Calculations on the F_O defect in a-In-Ga-Zn-O with a cation ratio of In:Ga:Zn = 2:1:2 (in place of an O atom that was bonded to two Zn (2.03, 2.08 Å) and two In (2.11, 2.25 Å)) with DD-PBE0 (remark: a learned potential made the glass; not checked against measurements; one site in one model; includes a lasting rearrangement of the glass) yield a ΔE for filling V_O with ½F<sub>2</sub> (q = 0 → +1, E<sub>F</sub> = E<sub>CBM</sub>, negative if favorable) of -4.21 eV and a ΔE for filling V_O with ½F<sub>2</sub> (q = +2 → +1, E<sub>F</sub> = E<sub>CBM</sub>, negative if favorable) of -4.23 eV.

With HSE06, we obtain for Cl on O's site in amorphous In-Ga oxide (In:Ga = 1:1) (at an O site originally bonded to Ga at 1.83 Å, In at 2.11 Å, In at 2.16 Å) (remark: a learned potential made the glass; not checked against measurements; one site in one model) a ΔE for filling V_O with ½Cl<sub>2</sub> (q = 0 → +1, E<sub>F</sub> = E<sub>CBM</sub>, negative if favorable) of -1.94 eV and a ΔE for filling V_O with ½Cl<sub>2</sub> (q = +2 → +1, E<sub>F</sub> = E<sub>CBM</sub>, negative if favorable) of -2.74 eV.

Calculations on a substitutional chlorine impurity (Cl_O) in amorphous InGaZnO<sub>4</sub> (O site originally coordinated by Ga (1.92 Å) and three Zn (1.94, 1.99 and 2.06 Å)) with DD-PBE0 (remark: a learned potential made the glass; not checked against measurements; one site in one model) yield a ΔE for filling V_O with ½Cl<sub>2</sub> (q = 0 → +1, E<sub>F</sub> = E<sub>CBM</sub>, negative if favorable) of -2.00 eV and a ΔE for filling V_O with ½Cl<sub>2</sub> (q = +2 → +1, E<sub>F</sub> = E<sub>CBM</sub>, negative if favorable) of -3.30 eV.

With HSE06 (relaxed in HSE06), we obtain for substitutional N on the O site in amorphous Ga-Zn-O (Ga:Zn = 5:1) (O site originally coordinated by three Ga atoms at 1.85, 1.85 and 1.89 Å) (remark: a learned potential made the glass; not checked against measurements, and a related check on crystals missed; one site in one model) a ΔE for filling V_O with ½N<sub>2</sub> (q = 0 → -1, E<sub>F</sub> = E<sub>CBM</sub>, negative if favorable) of -0.88 eV and a ΔE for filling V_O with ½N<sub>2</sub> (q = +2 → -1, E<sub>F</sub> = E<sub>CBM</sub>, negative if favorable) of -1.26 eV.

With DD-PBE0, we obtain for a substitutional fluorine impurity (F_O) in amorphous Ga<sub>2</sub>O<sub>3</sub> (O site originally coordinated by three Ga atoms at 1.86, 1.89 and 1.96 Å) (remark: a learned potential made the glass; not checked against measurements; one site in one model) a ΔE for filling V_O with ½F<sub>2</sub> (q = 0 → +1, E<sub>F</sub> = E<sub>CBM</sub>, negative if favorable) of -3.40 eV and a ΔE for filling V_O with ½F<sub>2</sub> (q = +2 → +1, E<sub>F</sub> = E<sub>CBM</sub>, negative if favorable) of -5.69 eV.

With HSE06, we obtain for Cl on O's site in amorphous In-Zn oxide (In:Zn = 2:1) (at an O site originally bonded to In at 2.13 Å, In at 2.17 Å, In at 2.18 Å, In at 2.24 Å) (remark: a learned potential made the glass; not checked against measurements; one site in one model) a ΔE for filling V_O with ½Cl<sub>2</sub> (q = +2 → +1, E<sub>F</sub> = E<sub>CBM</sub>, negative if favorable) of -0.30 eV.

With HSE06, we obtain for N on O's site in amorphous In-Ga-Zn oxide (In:Ga:Zn = 5:1:6) (at an O site originally bonded to Zn at 1.97 Å, In at 2.05 Å, In at 2.12 Å, Zn at 2.33 Å) (remark: a learned potential made the glass; not checked against measurements, and a related check on crystals missed; one site in one model) a ΔE for filling V_O with ½N<sub>2</sub> (q = 0 → -1, E<sub>F</sub> = E<sub>CBM</sub>, negative if favorable) of 1.07 eV and a ΔE for filling V_O with ½N<sub>2</sub> (q = +2 → -1, E<sub>F</sub> = E<sub>CBM</sub>, negative if favorable) of 1.32 eV.

Calculations on F on O's site in amorphous In-Ga-Zn oxide (In:Ga:Zn = 5:1:3) (at an O site originally bonded to Zn at 1.99 Å, In at 2.05 Å, In at 2.09 Å) with HISS (remark: a learned potential made the glass; not checked against measurements; one site in one model) yield a ΔE for filling V_O with ½F<sub>2</sub> (q = 0 → +1, E<sub>F</sub> = E<sub>CBM</sub>, negative if favorable) of -4.47 eV and a ΔE for filling V_O with ½F<sub>2</sub> (q = +2 → +1, E<sub>F</sub> = E<sub>CBM</sub>, negative if favorable) of -5.31 eV.

With HISS, we obtain for substitutional N on the O site in amorphous Ga-Zn-O (Ga:Zn = 1:1) (O site originally coordinated by Ga (1.91 Å) and three Zn (1.98, 2.00 and 2.02 Å)) (remark: a learned potential made the glass; not checked against measurements, and a related check on crystals missed; one site in one model) a ΔE for filling V_O with ½N<sub>2</sub> (q = 0 → -1, E<sub>F</sub> = E<sub>CBM</sub>, negative if favorable) of -0.98 eV and a ΔE for filling V_O with ½N<sub>2</sub> (q = +2 → -1, E<sub>F</sub> = E<sub>CBM</sub>, negative if favorable) of -0.70 eV.

With HSE06, we obtain for the F_O defect in a-In-Ga-Zn-O with a cation ratio of In:Ga:Zn = 1:2:1 (in place of an O atom that had two Ga neighbors at 1.85 and 1.86 Å and one In neighbor at 2.22 Å) (remark: a learned potential made the glass; not checked against measurements; one site in one model) a ΔE for filling V_O with ½F<sub>2</sub> (q = 0 → +1, E<sub>F</sub> = E<sub>CBM</sub>, negative if favorable) of -4.78 eV and a ΔE for filling V_O with ½F<sub>2</sub> (q = +2 → +1, E<sub>F</sub> = E<sub>CBM</sub>, negative if favorable) of -4.07 eV.

Calculations on substitutional F on the O site in amorphous Ga-Zn-O (Ga:Zn = 1:5) (in place of an O atom that had two Ga neighbors at 1.82 and 1.84 Å and one Zn neighbor at 1.98 Å) with HISS (remark: a learned potential made the glass; not checked against measurements; one site in one model) yield a ΔE for filling V_O with ½F<sub>2</sub> (q = 0 → +1, E<sub>F</sub> = E<sub>CBM</sub>, negative if favorable) of -4.22 eV and a ΔE for filling V_O with ½F<sub>2</sub> (q = +2 → +1, E<sub>F</sub> = E<sub>CBM</sub>, negative if favorable) of -5.03 eV.

With HSE06, we obtain for substitutional Cl on the O site in amorphous In-Ga-O (In:Ga = 1:2) (O site originally coordinated by four Ga atoms at 1.88, 1.94, 2.03 and 2.07 Å) (remark: a learned potential made the glass; not checked against measurements; one site in one model; includes a lasting rearrangement of the glass) a ΔE for filling V_O with ½Cl<sub>2</sub> (q = 0 → +1, E<sub>F</sub> = E<sub>CBM</sub>, negative if favorable) of -0.30 eV and a ΔE for filling V_O with ½Cl<sub>2</sub> (q = +2 → +1, E<sub>F</sub> = E<sub>CBM</sub>, negative if favorable) of -0.60 eV.

Calculations on F on O's site in amorphous In-Ga oxide (In:Ga = 1:5) (at an O site originally bonded to Ga at 1.84 Å, Ga at 1.87 Å, In at 2.09 Å) with HSE06 (relaxed in HSE06) (remark: a learned potential made the glass; not checked against measurements; one site in one model; includes a lasting rearrangement of the glass) yield a ΔE for filling V_O with ½F<sub>2</sub> (q = 0 → +1, E<sub>F</sub> = E<sub>CBM</sub>, negative if favorable) of -4.04 eV and a ΔE for filling V_O with ½F<sub>2</sub> (q = +2 → +1, E<sub>F</sub> = E<sub>CBM</sub>, negative if favorable) of -5.60 eV.

Calculations on Cl on O's site in amorphous In-Ga-Zn oxide (In:Ga:Zn = 10:1:1) (at an O site originally bonded to Zn at 1.97 Å, In at 2.13 Å, Ga at 2.15 Å, In at 2.21 Å) with DD-PBE0 (remark: a learned potential made the glass; not checked against measurements; one site in one model) yield a ΔE for filling V_O with ½Cl<sub>2</sub> (q = +2 → +1, E<sub>F</sub> = E<sub>CBM</sub>, negative if favorable) of -1.68 eV.

With r2SCAN, we obtain for N on O's site in amorphous In-Ga-Zn oxide (In:Ga:Zn = 3:1:2) (at an O site originally bonded to In at 2.07 Å, In at 2.13 Å, In at 2.15 Å) (remark: a learned potential made the glass; not checked against measurements, and a related check on crystals missed; one site in one model; in a larger cell the conduction band may take its electrons) a ΔE for filling V_O with ½N<sub>2</sub> (q = 0 → -1, E<sub>F</sub> = E<sub>CBM</sub>, negative if favorable) of 1.46 eV and a ΔE for filling V_O with ½N<sub>2</sub> (q = +2 → -1, E<sub>F</sub> = E<sub>CBM</sub>, negative if favorable) of 2.78 eV.

Calculations on the Cl_O defect in a-In-Ga-Zn-O with a cation ratio of In:Ga:Zn = 1:3:6 (original O-site coordination: 1 Ga + 2 Zn at 1.82, 1.87 and 1.94 Å, respectively) with HISS (remark: a learned potential made the glass; not checked against measurements; one site in one model) yield a ΔE for filling V_O with ½Cl<sub>2</sub> (q = 0 → +1, E<sub>F</sub> = E<sub>CBM</sub>, negative if favorable) of -0.72 eV and a ΔE for filling V_O with ½Cl<sub>2</sub> (q = +2 → +1, E<sub>F</sub> = E<sub>CBM</sub>, negative if favorable) of -2.65 eV.

Calculations on substitutional N on the O site in amorphous Ga-Zn-O (Ga:Zn = 1:2) (O site originally coordinated by four Zn atoms at 1.95, 1.97, 2.00 and 2.02 Å) with HISS (remark: a learned potential made the glass; not checked against measurements, and a related check on crystals missed; one site in one model) yield a ΔE for filling V_O with ½N<sub>2</sub> (q = 0 → -1, E<sub>F</sub> = E<sub>CBM</sub>, negative if favorable) of -0.73 eV and a ΔE for filling V_O with ½N<sub>2</sub> (q = +2 → -1, E<sub>F</sub> = E<sub>CBM</sub>, negative if favorable) of -1.96 eV.

Calculations on the F_O defect in a-In-Ga-Zn-O with a cation ratio of In:Ga:Zn = 4:1:1 (averaged over sites) with HISS (remark: a learned potential made the glass; not checked against measurements; the sites that gave a value needn't be typical) yield a ΔE for filling V_O with ½F<sub>2</sub> (q = 0 → +1, E<sub>F</sub> = E<sub>CBM</sub>, negative if favorable) of -4.85 eV and a ΔE for filling V_O with ½F<sub>2</sub> (q = +2 → +1, E<sub>F</sub> = E<sub>CBM</sub>, negative if favorable) of -4.73 eV.

With HSE06, we obtain for substitutional F on the O site in amorphous In-Zn-O (In:Zn = 1:3) (on a fourfold-coordinated O site with Zn (1.97, 1.99, 2.06 Å) and In (2.22 Å) neighbors in the pristine host) (remark: a learned potential made the glass; not checked against measurements; one site in one model) a ΔE for filling V_O with ½F<sub>2</sub> (q = 0 → +1, E<sub>F</sub> = E<sub>CBM</sub>, negative if favorable) of -4.87 eV and a ΔE for filling V_O with ½F<sub>2</sub> (q = +2 → +1, E<sub>F</sub> = E<sub>CBM</sub>, negative if favorable) of -4.39 eV.

Calculations on Cl on O's site in amorphous In-Zn oxide (In:Zn = 1:1) (mean over sites) with HSE06 (remark: a learned potential made the glass; not checked against measurements; the sites that gave a value needn't be typical) yield a ΔE for filling V_O with ½Cl<sub>2</sub> (q = 0 → +1, E<sub>F</sub> = E<sub>CBM</sub>, negative if favorable) of -2.05 eV and a ΔE for filling V_O with ½Cl<sub>2</sub> (q = +2 → +1, E<sub>F</sub> = E<sub>CBM</sub>, negative if favorable) of -1.66 eV.

With HSE06, we obtain for the F_O defect in a-In-Ga-Zn-O with a cation ratio of In:Ga:Zn = 1:1:4 (O site originally coordinated by four Zn atoms at 1.99, 2.03, 2.04 and 2.09 Å) (remark: a learned potential made the glass; not checked against measurements; one site in one model) a ΔE for filling V_O with ½F<sub>2</sub> (q = 0 → +1, E<sub>F</sub> = E<sub>CBM</sub>, negative if favorable) of -4.69 eV and a ΔE for filling V_O with ½F<sub>2</sub> (q = +2 → +1, E<sub>F</sub> = E<sub>CBM</sub>, negative if favorable) of -4.96 eV.

With r2SCAN, we obtain for substitutional F on the O site in amorphous Ga-Zn-O (Ga:Zn = 2:1) (in place of an O atom that had two Ga neighbors at 1.81 and 1.88 Å and one Zn neighbor at 1.99 Å) (remark: a learned potential made the glass; not checked against measurements; one site in one model) a ΔE for filling V_O with ½F<sub>2</sub> (q = 0 → +1, E<sub>F</sub> = E<sub>CBM</sub>, negative if favorable) of -3.97 eV and a ΔE for filling V_O with ½F<sub>2</sub> (q = +2 → +1, E<sub>F</sub> = E<sub>CBM</sub>, negative if favorable) of -3.69 eV.

With HSE06, we obtain for the Cl_O defect in a-In-Ga-Zn-O with a cation ratio of In:Ga:Zn = 1:1:2 (on the O site with neighbors Zn (1.93 Å), Zn (2.01 Å), In (2.08 Å) and Zn (2.11 Å) in the pristine host) (remark: a learned potential made the glass; not checked against measurements; one site in one model) a ΔE for filling V_O with ½Cl<sub>2</sub> (q = 0 → +1, E<sub>F</sub> = E<sub>CBM</sub>, negative if favorable) of -1.34 eV and a ΔE for filling V_O with ½Cl<sub>2</sub> (q = +2 → +1, E<sub>F</sub> = E<sub>CBM</sub>, negative if favorable) of -2.18 eV.

Calculations on substitutional F on the O site in amorphous In-Ga-O (In:Ga = 3:1) (averaged over sites) with DD-PBE0 (remark: a learned potential made the glass; not checked against measurements; the sites that gave a value needn't be typical) yield a ΔE for filling V_O with ½F<sub>2</sub> (q = 0 → +1, E<sub>F</sub> = E<sub>CBM</sub>, negative if favorable) of -4.32 eV.

With DD-PBE0, we obtain for the F_O defect in a-In-Ga-Zn-O with a cation ratio of In:Ga:Zn = 2:1:3 (in place of an O atom that had two Zn neighbors at 1.88 and 1.92 Å and one In neighbor at 2.04 Å) (remark: a learned potential made the glass; not checked against measurements; one site in one model) a ΔE for filling V_O with ½F<sub>2</sub> (q = 0 → +1, E<sub>F</sub> = E<sub>CBM</sub>, negative if favorable) of -3.86 eV and a ΔE for filling V_O with ½F<sub>2</sub> (q = +2 → +1, E<sub>F</sub> = E<sub>CBM</sub>, negative if favorable) of -4.76 eV.

With HSE06 (relaxed in HSE06), we obtain for a substitutional chlorine impurity (Cl_O) in amorphous In<sub>2</sub>O<sub>3</sub> (averaged over sites) (remark: a learned potential made the glass; not checked against measurements; the sites that gave a value needn't be typical) a ΔE for filling V_O with ½Cl<sub>2</sub> (q = +2 → +1, E<sub>F</sub> = E<sub>CBM</sub>, negative if favorable) of -0.95 eV.

Calculations on substitutional F on the O site in amorphous In-Zn-O (In:Zn = 1:5) (on a fourfold-coordinated O site with Zn (2.02, 2.04, 2.05 Å) and In (2.30 Å) neighbors in the pristine host) with DD-PBE0 (remark: a learned potential made the glass; not checked against measurements; one site in one model) yield a ΔE for filling V_O with ½F<sub>2</sub> (q = 0 → +1, E<sub>F</sub> = E<sub>CBM</sub>, negative if favorable) of -4.46 eV and a ΔE for filling V_O with ½F<sub>2</sub> (q = +2 → +1, E<sub>F</sub> = E<sub>CBM</sub>, negative if favorable) of -4.90 eV.

With HSE06, we obtain for the N_O defect in a-In-Ga-Zn-O with a cation ratio of In:Ga:Zn = 2:1:1 (in place of an O atom that had two Ga neighbors at 1.83 and 1.84 Å and one Zn neighbor at 2.03 Å) (remark: a learned potential made the glass; not checked against measurements, and a related check on crystals missed; one site in one model) a ΔE for filling V_O with ½N<sub>2</sub> (q = 0 → -1, E<sub>F</sub> = E<sub>CBM</sub>, negative if favorable) of 0.28 eV and a ΔE for filling V_O with ½N<sub>2</sub> (q = +2 → -1, E<sub>F</sub> = E<sub>CBM</sub>, negative if favorable) of 1.06 eV.

Calculations on the F_O defect in a-In-Ga-Zn-O with a cation ratio of In:Ga:Zn = 2:3:1 (in place of an O atom that had two Ga neighbors at 1.86 and 1.87 Å and one In neighbor at 2.30 Å) with HSE06 (relaxed in HSE06) (remark: a learned potential made the glass; not checked against measurements; one site in one model) yield a ΔE for filling V_O with ½F<sub>2</sub> (q = 0 → +1, E<sub>F</sub> = E<sub>CBM</sub>, negative if favorable) of -4.43 eV and a ΔE for filling V_O with ½F<sub>2</sub> (q = +2 → +1, E<sub>F</sub> = E<sub>CBM</sub>, negative if favorable) of -4.67 eV.

With HISS, we obtain for the N_O defect in a-In-Ga-Zn-O with a cation ratio of In:Ga:Zn = 1:4:1 (O site originally coordinated by three Ga atoms at 1.80, 1.81 and 2.03 Å) (remark: a learned potential made the glass; not checked against measurements, and a related check on crystals missed; one site in one model) a ΔE for filling V_O with ½N<sub>2</sub> (q = 0 → -1, E<sub>F</sub> = E<sub>CBM</sub>, negative if favorable) of 0.51 eV and a ΔE for filling V_O with ½N<sub>2</sub> (q = +2 → -1, E<sub>F</sub> = E<sub>CBM</sub>, negative if favorable) of -2.80 eV.